HSE06 predicts that a neutral Zr antisite on the Mg site in MgZr₃N [Cmcm] (supercell size: 30 atoms) has a DOS within ~0.4 eV of E_F of 0.466 states/eV per atom. LDA gives Cu substituting for Pt in SrPt₂GaAl [I-4m2] (1 out of 10) a DOS within ~0.4 eV of E_F of 0.470 states/eV per atom. mBEEF gives a neutral missing Sc atom in YScAsSe [R3m] (supercell size: 28 atoms) a DOS within ~0.4 eV of E_F of 0.423 states/eV per atom. r²SCAN gives the neutral C interstitial in Mg₃Y₃IrZn₂ [P31m] (supercell size: 27 atoms) a DOS within ~0.4 eV of E_F of 0.758 states/eV per atom. PBEsol predicts that LaGa₃ [P6₃/mmc] has a DOS within ~0.4 eV of E_F of 0.319 states/eV per atom. SOGGA predicts that Au substituting for Zn in Hf₂PdZnGe₂ [Pmc2₁] (1 out of 4) has a DOS within ~0.4 eV of E_F of 0.467 states/eV per atom. vdW-DF2 predicts that a neutral missing Ge atom (next to 6 Co and 3 Mn) in MnCoGe [P31m] (supercell size: 27 atoms) has a DOS within ~0.4 eV of E_F of 0.860 states/eV per atom, a spin polarization around the Fermi energy of -9.42 %, a M_tot per cell of 32.73 μ_B and a largest local magnetic moment (spin contribution) of 2.906 μ_B. r²SCAN+rVV10 predicts that a neutral Fe antisite on the Hf site (next to 12 Fe, 3 Hf and 1 Zr) in Hf₂ZrTaFe₈ [P3m1] (supercell size: 36 atoms) has a DOS within ~0.4 eV of E_F of 0.578 states/eV per atom, a spin polarization around the Fermi energy of 4.79 %, a M_tot per cell of 49.93 μ_B and a largest local magnetic moment (spin contribution) of 3.099 μ_B. r²SCAN predicts that Pt substituting for Ag in PdAu₄Ag₄ [I4/mmm] (1 out of 12) has a DOS within ~0.4 eV of E_F of 0.278 states/eV per atom. OFR2 predicts that the neutral H interstitial in Au₄Cu [C2/m] (supercell size: 30 atoms) has a DOS within ~0.4 eV of E_F of 0.278 states/eV per atom. MS2 predicts that AlTe [Fm-3m] has a DOS within ~0.4 eV of E_F of 0.418 states/eV per atom. HSE06 gives Ag₄Al₂Ga [Pm] a DOS within ~0.4 eV of E_F of 0.248 states/eV per atom and an excess enthalpy over a mechanical mixture of R3m Ag₄Al₃ and R3m Ag₄Ga₃ of 2.395 meV/atom. PBEsol gives In substituting for Si in Cr3Si-type Nb₃Si (1 out of 16) a DOS within ~0.4 eV of E_F of 1.048 states/eV per atom. r²SCAN gives a neutral Ga antisite on the Sc site in Sc₃FeGa₃Sn₂ [P-62m] (supercell size: 27 atoms) a DOS within ~0.4 eV of E_F of 0.327 states/eV per atom. PBEsol gives Sc₂ZrTaNi₈Ga₄ [Imm2] a DOS within ~0.4 eV of E_F of 0.617 states/eV per atom, a Voigt–Reuss–Hill shear modulus of 64.30 GPa, an isotropic Young's modulus in the Voigt–Reuss–Hill (VRH) scheme of 169.9 GPa, a highest zone-center phonon frequency of the computed cell of 284.3 cm^-1, an excess enthalpy over a mechanical mixture of P-6m2 ScZrNi₄Ga₂ and P-6m2 ScTaNi₄Ga₂ of 0.472 meV/atom and a Voigt-Reuss-Hill Poisson ratio ν_VRH of 0.321. PBEsol predicts that Gd substituting for Y (4-fold site) in Y₃Si₂ [P4/mbm] (1 out of 18) has a DOS within ~0.4 eV of E_F of 0.842 states/eV per atom, a spin polarization around the Fermi energy of 0.95 %, a M_tot per cell of 8.111 μ_B and a largest local magnetic moment (spin contribution) of 7.198 μ_B. r²SCAN+SOC gives In substituting for Ta in anti-CdI2-type Ta₂C (1 out of 18) a DOS within ~0.4 eV of E_F of 0.251 states/eV per atom. r²SCAN gives Ag₂GaAl₄ [R-3m] a DOS within ~0.4 eV of E_F of 0.295 states/eV per atom. PBEsol gives PtCo2NiGe4 [Pm] a DOS within ~0.4 eV of E_F of 0.410 states/eV per atom and an excess enthalpy over a mechanical mixture of Pm PtNi₃Ge₄ and Pm PtCo₃Ge₄ of -1.142 meV/atom. PBEsol+D3 predicts that Hg substituting for Cu (site 1 of 2) in luzonite (Cu₃AsS₄) (1 out of 15) has a DOS within ~0.4 eV of E_F of 0.253 states/eV per atom. SOGGA gives Zn substituting for Ga (next to 5 Ga) in BaCoGa₆ [P4/mmm] (doped with 4.17% zinc) a DOS within ~0.4 eV of E_F of 0.536 states/eV per atom. HSE12s predicts that Zr substituting for Nb (site 1 of 2) in Nb₄ZnAlC₂ [P-6m2] (1 out of 16) has a DOS within ~0.4 eV of E_F of 0.352 states/eV per atom. vdW-DF3-opt1 gives Nb substituting for Ta in TaPtSe₃Te [Cm] (doped with 25% niobium) a DOS within ~0.4 eV of E_F of 0.483 states/eV per atom. PBEsol gives Ga substituting for Pt in γ′-Pt₃Al (1 out of 24) a DOS within ~0.4 eV of E_F of 0.471 states/eV per atom. r²SCAN predicts that Mo substituting for Cr in LiMgPdSn-type CrFeCoGa (1 out of 8) (remark: doubtful) has a DOS within ~0.4 eV of E_F of 0.463 states/eV per atom, a spin polarization around the Fermi energy of 59.42 %, a M_tot per cell of 15.81 μ_B and a largest local magnetic moment (spin contribution) of 2.683 μ_B. HSE03 gives a neutral missing Ti atom in Ti₃In [Pm-3n] (supercell size: 32 atoms) a DOS within ~0.4 eV of E_F of 1.006 states/eV per atom. HSE12s gives I substituting for Te in rock-salt GaTe [Fm-3m] (1 out of 16) a DOS within ~0.4 eV of E_F of 0.365 states/eV per atom. PBEsol predicts that a neutral Pd-on-Al antisite (10-fold site) in SrPd4Al8 [C2/m] (26-atom cell) has a DOS within ~0.4 eV of E_F of 0.360 states/eV per atom. HISS gives a neutral missing Nb atom in NbVMo₂ [Fm-3m] (supercell size: 32 atoms) a DOS within ~0.4 eV of E_F of 0.571 states/eV per atom. r²SCAN predicts that Ba4SrAu5 [P4/mmm] has a DOS within ~0.4 eV of E_F of 0.705 states/eV per atom. OFR2 gives Hf2TiWNi2Si6 [Cm] a DOS within ~0.4 eV of E_F of 0.557 states/eV per atom. r²SCAN predicts that Nb substituting for Zr in LaZrSi [P4/nmm] (1 in 8) has a DOS within ~0.4 eV of E_F of 1.055 states/eV per atom.